First-principles data

compound; space group; case; theory; result
InGeSbTe4; I-4m2; at 6 GPa; DFT (PBEsol); density of states within about 0.2 eV of the Fermi energy 0.350 states/eV per atom
TiTaNbC3; I4mm; (001)-plane biaxial strain: -1.6%; DFT (PBEsol); "density of states within about 0.2 eV of the Fermi energy 0.319 states/eV per atom; E(ε) − E(0) 13.83 meV per atom; ⟨σ_∥⟩ (tension positive) -13.44 GPa"
NbWS3Se; P3m1; (0001)-plane biaxial strain: -1.6%; PBE+D3(BJ); density of states within about 0.2 eV of the Fermi energy 0.439 states/eV per atom
Ti2S2Te; I41md; -; WC; density of states within about 0.2 eV of the Fermi energy 0.818 states/eV per atom
Pd3Cu; Cmmm; +1.6% (001) biaxial strain, out-of-plane dimension fixed; DFT (PBE); "density of states within about 0.2 eV of the Fermi energy 1.193 states/eV per atom; mean Fermi velocity ⟨v_F⟩ 3.108 10⁵ m/s; ⟨σ_∥⟩ (tension positive) 5.328 GPa"
Gd2GeSi; Amm2; (001)-plane biaxial strain: +0.8%; DFT (PBEsol); "density of states within about 0.2 eV of the Fermi energy 0.706 states/eV per atom; mean Fermi velocity ⟨v_F⟩ 3.223 10⁵ m/s; spin polarization P close to the Fermi level -25.76 %; largest local magnetic moment (spin contribution) 6.871 μ_B; E(ε) − E(0) 1.521 meV per atom; ⟨σ_∥⟩ (tension positive) 1.527 GPa"
Hf2ZrTiN4; C2/m; sheared by +4.5% between the [001] and [010] axes; r2SCAN meta-GGA; "density of states within about 0.2 eV of the Fermi energy 0.357 states/eV per atom; E(ε) − E(0) 12.12 meV per atom; shear stress 7.622 GPa"
TaNb4N5; R-3m; 16 GPa; DFT (PBEsol); density of states within about 0.2 eV of the Fermi energy 0.430 states/eV per atom
orthorhombic platinum silicide; Pnma; -; MS2; density of states within about 0.2 eV of the Fermi energy 0.228 states/eV per atom
HfVO4; Cmmm; 8 GPa; DFT (PBEsol); "density of states within about 0.2 eV of the Fermi energy 0.558 states/eV per atom; spin polarization P close to the Fermi level 99.98 %; largest local magnetic moment (spin contribution) 1.004 μ_B"
antiperovskite Yb3SnO; Pm-3m; -; DFT (PBEsol); density of states within about 0.2 eV of the Fermi energy 0.693 states/eV per atom
LiAg2BN2; I4/mmm; -; rSCAN; density of states within about 0.2 eV of the Fermi energy 0.149 states/eV per atom